DFT-LDA run on Cu2Te in Cmcm, +2% biaxial strain in the (010) plane, other dimensions held finished: density of states within about 0.2 eV of the Fermi level = 0.423 states/eV per atom
MACE-MPA-0 (machine-learned potential) run on ZrInAl2 in P4/mmm finished: shear modulus (Hill average) = 46.50 GPa, Young's modulus (Hill average) = 119.5 GPa, elastic constant C11 = 129.0 GPa, elastic constant C12 = 69.03 GPa, elastic constant C13 = 71.04 GPa, elastic constant C33 = 154.4 GPa
HSE run on tetragonal FrCsPtH2 in P4/nmm, No. 129 finished: calculated band gap = 2.13 eV
DFT-LDA run on hexagonal Cu2InGaO4 in P-6m2, No. 187 (remark: doubtful) finished: hole mass (harmonic mean over directions) = 2.841 m_e